Interstitial H in chalcopyrite CdSiAs2 (I-42d) was studied in HSE, where its transition level (+1/-1) above E_v equals 0.91 eV and its transition level (+1/-1) below E_c equals 0.52 eV.
Ag3CuIn4Te8 (P-4, #81) was studied in r²SCAN+rVV10 and r²SCAN, where its hole polaron effective mass equals 0.46 m₀.
Barium on the gold site in BaAuSF (Cmme, #67) (in the growth limit that most favours this defect) was studied in r²SCAN with HSE06 band edges (remark: further charges may be stable), where its charge-state +1 formation energy (E_F at the VB maximum) equals 1.28 eV.
Fe2MnGa (P4/mmm, #123) was studied in r²SCAN with spin–orbit coupling, where its orbital moment μ_L of Fe for spins parallel to the c axis equals 0.048 μB, its orbital moment μ_L of Mn for spins parallel to the c axis equals 0.011 μB, its m_orb(Fe) for M ∥ a equals 0.050 μB and its m_orb(Mn) for M ∥ a equals 0.014 μB.
Na3As-type sodium antimonide was studied in revTPSS, where its ΔH_f equals -0.47 eV/atom. In experiments on Na3Sb (P63/mmc), the formation enthalpy is -227 kJ/mol (hexagonal, 298 K).
Within G0W0 and the Bethe-Salpeter equation, for the lowest exciton, which may be dark or indirect, tetragonal perovskite barium titanate (geometry: r2SCAN) (remark: estimated for the indirect exciton, with the direct one at 3.52 eV) is found to have a theoretical optical bandgap (E_g^opt) of 3.02 eV. As measured, it has a band gap of 3.2 eV (tetragonal, approximate).
Cs2Rb3IrO6 (C2/m, #12) was studied in r²SCAN, where its modulus of the iridium nuclear quadrupole coupling e²Qq/h equals 317 MHz and its maximum iridium nuclear quadrupole resonance (NQR) frequency equals 160 MHz.
C5H9N2O8Tm (C2221) was studied in r²SCAN+rVV10, where its N root mean square displacement (1D RMSD) at 0 K equals 0.087 angstrom, its H root mean square displacement (1D RMSD) at 0 K equals 0.159 angstrom, its Tm root mean square displacement (1D RMSD) at 0 K equals 0.033 angstrom, its C root mean square displacement (1D RMSD) at 0 K equals 0.070 angstrom and its O root mean square displacement (1D RMSD) at 0 K equals 0.072 angstrom.
Within r²SCAN, the 189Os Mössbauer spectrum of PaOsPO (P4/nmm, #129) is found to have an e²qQ for Os of 1.97 mm/s, an EFG tensor eigenvalue V_zz for Os of 2.77 ×10²¹ V/m² and an asymmetry parameter of the electric field gradient at Os of 0.00.
Within r²SCAN+rVV10 with HSE06 band edges, a native indium interstitial in In7AlAs8 (F-43m, #216) (remark: further charges may be stable) is found to have a triple donor level (+3/+2) above E_v of 0.47 eV, a triple donor level (+3/+2) below E_c of 0.23 eV, a double donor level (+2/+1) above E_v of 0.56 eV, a double donor level (+2/+1) below E_c of 0.13 eV, a donor level (+1/0) above E_v of 0.69 eV and a donor level (+1/0) below E_c of 0.00 eV.
Within r²SCAN, Na4UPu3S8 (R-3m, #166) is found to have a U 6d PDOS per atom integrated over occupied states of 2.1, a U 5f PDOS per atom integrated over occupied states of 3.1, a DOS-weighted average of E − E_VBM over occupied U 5f states of -0.51 eV, a Pu 6d PDOS per atom integrated over occupied states of 2.0, a Pu 5f PDOS per atom integrated over occupied states of 5.4 and a DOS-weighted average of E − E_VBM over occupied Pu 5f states of -1.04 eV.
CaAuGa (Pnma) was studied in r²SCAN, where its modulus of the gold nuclear quadrupole coupling e²Qq/h equals 256 MHz and its maximum gold nuclear quadrupole resonance (NQR) frequency equals 132 MHz.
Ti4MnPt5 (Pmmm, #47) was studied in r²SCAN with spin–orbit coupling, where its m_orb(Mn) for M ∥ a equals 0.032 μB and its m_orb(Mn) for M ∥ b equals 0.026 μB.
Within r²SCAN, Ni2W(CN)8 (I4/mcm, #140) (300 K) is found to have a Γ_4ph as a percentage of Γ_total for heat-carrying phonons of 5 and a tunnelling contribution as a percentage of thermal conductivity of 8.
Within r²SCAN, Sc2HfN2 (R-3m, #166) is found to have an ε′(633 nm) of -3.1 and an imaginary permittivity ε″ at 633 nm of 12.
Within r²SCAN+U, Na3Co2PdO6 (C2) is found to have a distance between the nearest cobalt and oxygen atoms of 1.96 angstrom, a distance between the nearest palladium and oxygen atoms of 2.03 angstrom and a distance between the nearest sodium and oxygen atoms of 2.29 angstrom.